First-principles data

When a surface Mo atom (bonded to O and 10 Mo, and to As of the adsorbate; 1.1 Å below the adsorbate-free surface's top heavy atom) beside intact adsorbed AsH3 on Mo(110)-(2×1) with 0.5 ML of O in threefold hollow sites (coverage = 0.89/nm2) is calculated with r2SCAN on r2SCAN+rVV10 geometries (remark: at best metastable, as a reacted form is lower), the ground-state Bader charge of Mo is 0.39 e and the Bader atomic charge q(Mo) in the core-hole final state, hole charge counted is -0.06 e.